First-principles data

According to HISS, Sc6FeRu8Sn3 (space group P-31m, No. 162) (long dopant–dopant distance) has an electronic density of states near the Fermi level (within about 0.4 eV) of 0.353 states/eV per atom, a spin polarisation near the Fermi level of -4.71 %, a cell spin magnetic moment of 5.337 Bohr magnetons and a highest spin moment of any atom of 3.313 Bohr magnetons.
At the HSE level, a neutral Ge vacancy (site 3 of 3) in Ba2InGa3Ge4 (space group P-4m2) (30-atom cell) shows an electronic density of states near the Fermi level (within about 0.4 eV) of 0.318 states/eV per atom.
According to optB86b-vdW, PtAl2In2Ga (space group P-4m2, No. 115) has an electronic density of states near the Fermi level (within about 0.4 eV) of 0.309 states/eV per atom.
At the optB88-vdW level, Co-site Rh (Rh_Co) in YCo2AlC (space group Cmcm, No. 63) (1 out of 12) shows an electronic density of states near the Fermi level (within about 0.4 eV) of 0.610 states/eV per atom.
According to HSE, Hf6MnZn5 (space group Immm, No. 71) has an electronic density of states near the Fermi level (within about 0.4 eV) of 0.331 states/eV per atom.
At the DFT-LDA level, SrPdP (space group P2_13, No. 198) shows an electronic density of states near the Fermi level (within about 0.4 eV) of 0.396 states/eV per atom.
At the rMS-RPBEl level, Ir-site Ru (Ru_Ir) (site 2 of 2) in Zr4MoIr3 (space group I4/mmm, No. 139) (1 out of 12) shows an electronic density of states near the Fermi level (within about 0.4 eV) of 0.467 states/eV per atom.
At the optB88-vdW level, alpha-iron disilicide shows an electronic density of states near the Fermi level (within about 0.4 eV) of 0.455 states/eV per atom.
According to r²SCAN, a neutral vacant Rh site (Va_Rh) (12-fold site) in ZrRh5P (space group P4/mmm, No. 123) (28-atom supercell) has an electronic density of states near the Fermi level (within about 0.4 eV) of 0.748 states/eV per atom.
According to HISS, Se-site As (As_Se) in TaMoS3Se (space group R3m, No. 160) (1 out of 4) has an electronic density of states near the Fermi level (within about 0.4 eV) of 0.386 states/eV per atom.
According to HSE, Ta12Ag2Ir13 (space group Cm, No. 8) (dopants on nearby sites) has an electronic density of states near the Fermi level (within about 0.4 eV) of 0.506 states/eV per atom.
According to OFR2, O-site F (F_O) (2-fold site) in Ba5V5O14 (space group P-3m1, No. 164) (1 out of 14) has an electronic density of states near the Fermi level (within about 0.4 eV) of 0.429 states/eV per atom, a spin polarisation near the Fermi level of 44.11 %, a cell spin magnetic moment of 6.367 Bohr magnetons and a highest spin moment of any atom of 1.941 Bohr magnetons.
At the HSE12s level, Ba2CaLaTe4 (space group P2/m, No. 10) shows an electronic density of states near the Fermi level (within about 0.4 eV) of 0.283 states/eV per atom, a Hill shear modulus of 22.24 GPa, a VRH Young's modulus of 56.11 GPa, a Poisson's ratio from the Hill-averaged bulk and shear moduli of 0.261, a polycrystalline P-wave velocity of 3.605 km/s and a shear sound speed (polycrystalline) of 2.049 km/s.
At the GGA-PBEsol level, B substituting for N in BaCo2N2 (space group I4/mcm) (1 in 12) shows an electronic density of states near the Fermi level (within about 0.4 eV) of 0.380 states/eV per atom.
According to r²SCAN+D3(BJ), a neutral vacant Cu site (Va_Cu) in Sc4PdCu2Ga (space group R-3m, No. 166) (32-atom supercell) has an electronic density of states near the Fermi level (within about 0.4 eV) of 0.674 states/eV per atom.
According to r²SCAN+SOC, a neutral Pt vacancy (site 1 of 3) in Pt5Sn (space group Cmmm) (36-atom cell) has an electronic density of states near the Fermi level (within about 0.4 eV) of 0.689 states/eV per atom.
According to r²SCAN, neutral Ru on the Ga site (Ru_Ga) in YRu2Ga2B (space group P4/mmm, No. 123) (24-atom supercell) has an electronic density of states near the Fermi level (within about 0.4 eV) of 0.447 states/eV per atom.
At the r²SCAN+rVV10 level, Ti3AlB4 (space group Pmmm, No. 47) shows an electronic density of states near the Fermi level (within about 0.4 eV) of 0.415 states/eV per atom.
At the DFT-LDA level, a neutral vacant Sn site (Va_Sn) (next to 4 Si) in SnSi4C (space group Cm, No. 8) (36-atom supercell) shows an electronic density of states near the Fermi level (within about 0.4 eV) of 0.223 states/eV per atom.
According to r²SCAN+rVV10, Ti substituting for Pt in PtTe2 (space group P-3m1) (16.7% Ti) has an electronic density of states near the Fermi level (within about 0.4 eV) of 0.364 states/eV per atom, a spin polarisation near the Fermi level of 23.73 %, a cell spin magnetic moment of 0.600 Bohr magnetons and a highest spin moment of any atom of 0.570 Bohr magnetons.
According to LAK, Ti2MnRh2CoAl2 (space group P-4m2, No. 115) (remark: doubtful: the average over energy may be far from the value at the Fermi level itself, and can even change the other way) has an electronic density of states near the Fermi level (within about 0.4 eV) of 0.318 states/eV per atom.
According to SOGGA, a neutral vacant As site (Va_As) (site 3 of 3) in La2Co3PtAs4 (space group P-4m2, No. 115) (30-atom supercell) has an electronic density of states near the Fermi level (within about 0.4 eV) of 0.701 states/eV per atom, a spin polarisation near the Fermi level of -15.68 %, a cell spin magnetic moment of 3.752 Bohr magnetons and a highest spin moment of any atom of 1.331 Bohr magnetons.
At the r²SCAN level, Ir-site Cu (Cu_Ir) (14-fold site) in Mg2Ir5ZnB2 (space group P4/mbm, No. 127) (1 out of 20) shows an electronic density of states near the Fermi level (within about 0.4 eV) of 0.302 states/eV per atom.
At the GGA-PBEsol level, a neutral Al vacancy (site 3 of 3) in Sr2Zn3InAl4 (space group P-4m2) (30-atom cell) shows an electronic density of states near the Fermi level (within about 0.4 eV) of 0.386 states/eV per atom.